Simulation summary

Compound	Symmetry	Case	Functional	Surface energy [J/m2]
La3Cr2N6	I4/mmm	(101) surface, ending in CrN over N	r²SCAN	1.01